Computed values

* τ-MnAl, biaxial ε∥ = -2.4%, (110) plane: PBEsol+DMFT largest lasting moment of a d shell in the paramagnet 2.389 μB, largest instantaneous moment of a d shell 2.846 μB
* monoclinic Pd₃Ag₂AuO₆ in P2/m, No. 10: PBEsol+DMFT largest lasting moment of a d shell in the paramagnet 0.038 μB, largest instantaneous moment of a d shell 0.855 μB, mass enhancement of the quasiparticles 1.015
* orthorhombic Fe₃NiCo₂ in Cmmm, No. 65: PBEsol+DMFT largest lasting moment of a d shell in the paramagnet 2.232 μB, largest instantaneous moment of a d shell 2.574 μB
* rhombohedral PtNi₂Si₄ in R3̄m, No. 166: PBEsol+DMFT largest lasting moment of a d shell in the paramagnet 0.024 μB, largest instantaneous moment of a d shell 0.970 μB, mass enhancement of the quasiparticles 1.042
* NiCoS2 in R-3m: PBEsol+DMFT largest lasting moment of a d shell in the paramagnet 1.013 μB, largest instantaneous moment of a d shell 1.253 μB
* trigonal TiMn₂O₆ in P3̄1m, No. 162: PBEsol+DMFT (remark: not the ground state) largest lasting moment of a d shell in the paramagnet 2.891 μB, largest instantaneous moment of a d shell 3.102 μB
* rhombohedral NbAl₃ in R3̄m, No. 166: PBEsol+DMFT largest lasting moment of a d shell in the paramagnet 0.097 μB, largest instantaneous moment of a d shell 1.704 μB, mass enhancement of the quasiparticles 1.073
* ScRh3B2 in P6/mmm: PBEsol+DMFT largest lasting moment of a d shell in the paramagnet 0.065 μB, largest instantaneous moment of a d shell 1.236 μB, mass enhancement of the quasiparticles 1.062
* tetragonal CoPdCu₂N in P4/mmm, No. 123, biaxial ε∥ = -3%, (001) plane: PBEsol+DMFT (remark: doubtful: differences from other cells or methods may come from unequal k-meshes, smearings or other settings) largest lasting moment of a d shell in the paramagnet 1.425 μB, largest instantaneous moment of a d shell 1.735 μB
* tetragonal MoAu₂Cu in P4mm, No. 99: PBEsol+DMFT largest lasting moment of a d shell in the paramagnet 0.208 μB, largest instantaneous moment of a d shell 1.810 μB, mass enhancement of the quasiparticles 1.115
* tetragonal Ru₂Ga₃ in I4/mmm, No. 139: PBEsol+DMFT largest lasting moment of a d shell in the paramagnet 0.093 μB, largest instantaneous moment of a d shell 1.438 μB, mass enhancement of the quasiparticles 1.095
* orthorhombic FeF₄ in Cmmm, No. 65, uniaxial ε_[100] = +1.5%, ε⊥ = 0: PBEsol+DMFT (remark: not the ground state) largest lasting moment of a d shell in the paramagnet 3.883 μB, largest instantaneous moment of a d shell 3.980 μB